formula  symmetry  case  method  WF [eV]
Fe6AlGe  P4/mmm  (113) surface  r2SCAN  4.52
tetragonal Sc5Bi4Se  No. 139  (1 1 2) facet  r2SCAN  3.97
hexagonal TaOs3  No. 194  (10-10) facet  r2SCAN  5.06
trigonal Ti2NbC3  No. 164  (10-12) facet  r2SCAN  3.93
TiIrO4  Cmmm  (010) surface  r2SCAN  5.98
BaAu5  P6/mmm  (20-21) surface  r2SCAN  3.53
monoclinic ThNb2C2  No. 15  (1 0 -1) facet  r2SCAN  3.42
tetragonal RbIn4  No. 139  (1 0 1) facet  r2SCAN  2.72
tetragonal MnAl2Si  No. 136  (1 1 1) facet, NSP calculation  r2SCAN  4.40
tetragonal calcium tetraboride (CaB4)  No. 127  (1 1 1) facet  r2SCAN  3.34
orthorhombic ZrTi2Ni  No. 63  (0 1 0) facet, NSP calculation  r2SCAN  3.59
orthorhombic YCoNi  No. 74  (1 2 1) facet  r2SCAN  3.38